Calculated properties

crystal & symmetry & case & functional & remark & result & experiment \\
\hline
Cs$_{2}$SnO$_{3}$ & No. 36 & - & HSE06 & - & formation energy per atom -1.5 eV atom⁻¹ & - \\
In$_{2}$(CN$_{2}$)$_{3}$ & No. 12 & - & r²SCAN+rVV10 & - & net magnetization 0.0 Bohr magnetons per atom & - \\
Mg$_{3}$ZnIn$_{8}$S$_{16}$ & No. 10 & - & r²SCAN & - & density 4.21 g/cm3; E$_{hull}$ (compound itself excluded from the hull) 18 meV per atom; atomisation energy per atom 3.58 eV atom⁻¹ & - \\
Ga3AlO6 & P21/m & carriers: electrons & HSE06 & - & minimum same-k energy spacing from the lowest conduction band to the next near the conduction band minimum in HSE06 1.64 eV; minimum vertical separation between the two lowest conduction bands near the CBM (HSE06, up to 5 eV) 1.64 eV & - \\
Ca$_{2}$IrN & No. 63 & - & LDA & - & net magnetization 0.0 Bohr magnetons per atom & - \\
Ti8TaSi15O47N & P1 & - & r²SCANh & - & computed VBM–CBM gap 4.2 eV & - \\
Ti$_{3}$ON$_{3}$ & No. 217 & (100) face & r²SCAN & - & F adsorption energy (r2SCAN) -1.49 eV & - \\
HfPt$_{5}$Be & No. 123 & - & r²SCAN & - & atomic volume 15 A^3/atom & - \\
K$_{2}$Ti(OH)$_{6}$ & No. 148 & - & r²SCAN+rVV10 & - & formation energy per atom -1.8 eV atom⁻¹ & - \\
Ra$_{2}$CdO$_{3}$ & No. 44 & - & r²SCAN+rVV10 & - & formation energy per atom -2.2 eV atom⁻¹ & - \\
MnAl$_{2}$Ge & No. 63 & V$_{\mathrm{Mn}}^{×}$ center & r²SCAN & - & net magnetic moment of the vacancy supercell relative to the pristine supercell 1.78 μB & - \\
Cu$_{6}$ZnO$_{8}$ & No. 225 & - & r²SCAN & the magnetic order is undecided & maximum local magnetic moment 0.46 μB; saturation magnetic polarisation J$_{s}$ 0.12 T; absolute value of the spin polarization at E$_{F}$ 51 %; energetic preference for ferromagnetism over the lowest-lying alternative ordering -10 meV per magnetic atom & - \\
RhIr4Cd2SiB2 & P4/mbm & - & r²SCAN & - & formation energy per atom -0.3 eV atom⁻¹ & - \\
RaPb$_{2}$TeSe$_{2}$ & No. 164 & - & r²SCAN+rVV10 & - & rigidity modulus 24 GPa; Young's modulus E 60 GPa & - \\
HfTaC$_{2}$ & No. 123 & - & r²SCAN & - & density 13.59 g/cm3; atomisation energy per atom 8.29 eV atom⁻¹; DOS(E$_{F}$) 0.256 per eV per atom & Ta0.5Hf0.5C (alloy, rock salt, Fm-3m): density 13.6 g/cm³ (X-ray diffraction) \\
CdBe$_{3}$Te$_{4}$ & No. 215 & - & r²SCAN & - & net magnetization 0.0 Bohr magnetons per atom & - \\